Calculated properties

Crystal & Symmetry & System & Theory & Result \\
\hline
HfPd₂P₂ & P3̄m1 & (112̄0) face, 3.9 Å film & r²SCAN & avg. NN distance rNN 2.378 Å; film thickness t from the outermost nuclear positions 2.110 Å; min. internuclear distance 2.335 Å \\
ordered Sr₀.₅Ca₀.₅RuPb₂O₆ & P1̄ & - & r²SCAN & theoretical band gap 0.0 eV \\
Ti₄Nb₄Mo₇Pb & Immm & close pair & r²SCAN & DOS near EF (about ±0.4 eV) 0.941 states/eV per atom \\
CoGeTe & Pbca & (001) face, 11.0 Å film & HSE06 & CBM depth below vacuum 4.5 eV \\